Computed values

According to r2SCAN meta-GGA, CaMg5Ni2 in Immm has an imaginary part of the dielectric constant due to interband transitions at 0.5 eV of 94, an imaginary part of the dielectric constant due to interband transitions at 0.75 eV of 44, an imaginary part of the dielectric constant due to interband transitions at 1 eV of 28, an imaginary part of the dielectric constant due to interband transitions at 1.25 eV of 22, an imaginary part of the dielectric constant due to interband transitions at 1.5 eV of 16 and an imaginary part of the dielectric constant due to interband transitions at 2 eV of 18.

According to r2SCAN+rVV10, Ba2SnSbAs in P21/m has a mean Bader charge on barium atoms of 1.30 e, a mean Bader charge on tin atoms of -0.06 e, a mean Bader charge on antimony atoms of -1.03 e and a mean Bader charge on arsenic atoms of -1.51 e.